rev-vdW-DF2 run on hydroxylated α-cristobalite SiO2(101) (single silanols, 4.9 OH/nm²), band of the rock of CH3 bonded to C (mixed with the skeletal bend at C bonded to three C and O; skeletal bend at Hf bonded to two Cl and three O; the 5th highest in wavenumber of 5 such; one mode per cell) at the reacting site after the step O-HfCl3* + tBuOH → O-HfCl2(OtBu)* + HCl (earlier: HfCl4 binds at O-H and loses Cl as HCl), supercell cross-section 1.6 nm² (remark: such values missed their lab check in r2SCAN+rVV10; the product may have lower forms) finished: harmonic wavenumber = 447 cm^-1